* diamond cubic Si, $\mathrm{In_{Si}}$–$\mathrm{Ga_{Si}}$ center, charge -1, spin 1/2, about C3v symmetry, nucleus: Si with 3 Si at 2.33 to 2.34 Å and 1 In at 2.52 Å, 4.2 Å from the atom with the most spin, mean of 3 alike: DFT-HSE06 (remark: the isotropic part lacks core polarization) ²⁹Si isotropic hyperfine coupling constant -6.74 MHz, ²⁹Si anisotropic hyperfine parameter b (with A∥ = a + 2b) -3.24 MHz